First-principles data

When the Ca-Zr-Al compound CaZrAl8 (C2/m) is calculated with DFT-r2SCAN, the mean density of states in a window of roughly ±0.2 eV centred on E_F is 0.416 states/eV per atom.
When the Hf-Ag-Cd compound Hf2AgCd (P4mm) is calculated with PET-OMAD-S (machine-learned potential), the K_0 is 97 GPa.
When the Ba-Al compound BaAl4 (I4/mmm) (under an applied pressure of 4 GPa) is calculated with SCAN, the calculated E_g is 0.00 eV.
We ran PET-OMAD-S (machine-learned potential) on In3Ga2AlSb6 (indium gallium aluminum antimonide) (Cm) and found that its K_0 is 45 GPa.
We ran r2SCAN+rVV10 on HfTiSe4 (hafnium titanium selenide) (P-3m1) (uniaxially strained by +3% along [11-20], zero transverse strain) (remark: doubtful: the gap is so narrow that the bands may be crossed or inverted) and found that its calculated E_g is 0.14 eV.
We ran DFT-PBEsol on CuSe (copper selenide) (F-43m) and found that its mean density of states in a window of roughly ±0.2 eV centred on E_F is 0.777 states/eV per atom, its average Fermi velocity is 5.467 10⁵ m/s, its G_VRH is 10.02 GPa, its Young's modulus (Voigt–Reuss–Hill average) is 28.87 GPa, its C11 is 86.90 GPa and its C12 is 77.14 GPa.
When ScGa3O6 (R3) is calculated with DFT-PBE, the electron effective mass m* is 0.31 m_e.
We ran rSCAN on a nanosheet of PbO (lead oxide) (uniaxial ΔL/L_0 = -3% along the in-plane direction orthogonal to a shortest lattice vector) and found that its IP is 4.82 eV.
When 2H-SnS2 ((0001) biaxial strain, ε_∥ = -2.4%, ε_⊥ = 0) is calculated with r2SCAN+D3(BJ), the calculated minimum vertical band gap is 2.277 eV. When unstrained SnS2 (CdI2 type (C6), P-3m1) is measured, the smallest direct gap is 2.88 eV (direct transition, optical absorption).
We ran DFT (LDA) on γ-GaSe (R3m) and found that its enthalpy of formation is -0.57 eV atom⁻¹. In experiments on GaSe (phase not stated), the formation enthalpy is -158.99 kJ/mol (298 K).
When the Mo-Ga compound Mo2Ga5 (P4/mbm) ([100], [001] shear strain component = +3.6%) is calculated with DFT-PBEsol, the mean density of states in a window of roughly ±0.4 eV centred on E_F is 0.469 states/eV per atom, the ΔE vs. the undeformed cell is 2.682 meV/atom and the shearing stress (τ) is 1.649 GPa.
We ran DFT (LDA) on CoNiSi4 (cobalt nickel silicide) (P4/mmm) (under an applied pressure of 3 GPa) and found that its atomic volume is 12.1 Å³ per atom.
We ran MACE-MPA-0 (machine-learned potential) on Ga6N5P (Cm) and found that its K_0 is 110 GPa.
When GeSc2SeTe3 (Imm2) (-1.5% (100) biaxial strain) is calculated with DFT-PBEsol, the ΔE vs. the undeformed cell is 6.058 meV/atom and the mean in-plane stress σ_∥ (positive = tensile) is -2.415 GPa.
We ran DFT-PBEsol on Mg2CdHgTe4 (magnesium cadmium mercury telluride) (Cm) (-1.5% (001) biaxial strain) and found that its atomic volume is 33.5 Å³ per atom.
We ran DFT-PBEsol on YYbAl2O6 (yttrium ytterbium aluminum oxide) (P-3m1) (remark: without LO-TO splitting) and found that its maximum zone-center phonon frequency (no LO-TO splitting) is 844 1/cm.